Calculated properties

| Crystal | Space group | Theory | Work function [eV] |
|---|---|---|---|
| Co$_{3}$GaTa$_{2}$(10$\bar{1}$2) | P6$_{3}$/mmc | r²SCAN | 4.0 |